Calculated properties

1. Co1 Ge2 Pt1 Si2 [No. 166]: HSE06 computed energy gap 0.0 eV
2. O4 Si1 Zn2 [No. 121], at 12 GPa: TM (remark: doubtful: it relaxed to a cell whose proportions differ from the given one's by over 8%) computed energy gap 2.9 eV; vs measured: O4 Si1 Zn2 (willemite, R-3) at ambient pressure: band gap = 5.4 eV
3. CdAs2 [P43212]: r2SCAN+D3(BJ) computed energy gap 1.2 eV; vs measured: CdAs2 (I4122): band gap = 1.0 eV (298 K)
4. Pb4 Pd1 Pt1 [No. 123]: HSE06 computed energy gap 0.0 eV
5. Al1 Au1 Te2 [No. 122], on the lattice of AuGaTe2: HSE06 computed energy gap 1.1 eV
6. delta1-MoN, +3.6% shear strain between [11-20] and [0001]: HSE06 computed energy gap 0.0 eV; vs measured: unstrained MoN (phase not stated): band gap = 0 eV (a metal, no gap)
7. Cd1 Nb1 Ni6 [No. 123]: HISS computed energy gap 0.0 eV
8. Al1 Cs1 H6 Li1 Rb1 [No. 156]: HSE06 computed energy gap 3.6 eV
9. Ga2 Pt1 Rh1 Ti2 [No. 187], +1.6% biaxial strain in the (0001) plane: HSE06 computed energy gap 0.0 eV
10. Bi1 Na1 Se1 Te1 [No. 160]: revPBE0 computed energy gap 2.4 eV
11. GaBP2 [R3m], +3% uniaxial strain along [1-100]: HSE06+D3(BJ) computed energy gap 1.0 eV
12. Ag2 Ca1 Se2 [No. 164], on the lattice of CaAg2Te2: r2SCAN50 computed energy gap 3.6 eV
13. Ge2 Ni1 Sr1 [No. 166]: r²SCAN computed energy gap 0.0 eV
14. Be1 Bi2 Cs3 K1 [No. 160]: HLE16 computed energy gap 1.6 eV
15. ordered Cd0.5Hg0.5S0.875Se0.125 [No. 156]: r²SCAN computed energy gap 0.4 eV
16. TaW4 [R-3m], +2% biaxial strain in the (11-20) plane, other dimensions held: HISS computed energy gap 0.0 eV
17. ordered TiPtGe0.5Si0.5 [No. 160]: DD-RSH-CAM computed energy gap 1.4 eV
18. ordered Rb0.5Cs0.5ScSe2 [No. 187]: MN12-SX computed energy gap 2.3 eV
19. Pb1 S4 Zn3 [No. 215]: GW (G0W0 from HSE06) computed energy gap 2.1 eV
20. Cu1 Sc1 Si1 [No. 189], on the lattice of ScRuSi: HSE06 computed energy gap 0.0 eV
21. Na2 Nb1 O4 Tl1 [No. 121], -3% biaxial strain in the (001) plane: r²SCAN computed energy gap 3.7 eV
22. Al1 Cu1 Nb1 [No. 194]: PBEsol+SOC computed energy gap 0.0 eV
23. ordered Cd0.2Hg0.8Se0.4S0.2Te0.4 [No. 8]: r²SCAN computed energy gap 0.0 eV
24. MoCu2Ag [P4/mmm]: LDA computed energy gap 0.0 eV